α-cristobalite SiO2(101) slab with single (Q3) silanols at a coverage of 4.9 nm⁻², surface O atom (bonded to Si, and to W of the adsorbate; 0.1 Å above the adsorbate-free surface's top heavy atom) beside the adsorbed product of the step O-WF5* + NH3 → O-WF4(NH2)* + HF (earlier: WF6 binds at O-H and loses F as HF), coverage 0.61 per nm²
functional: r2SCAN on r2SCAN+rVV10 geometries
remark: the product may have lower forms
atoms-in-molecules (AIM) charge on O in the ground state: -1.28 e
Bader charge on core-ionised O, counting the hole's positive charge: -0.78 e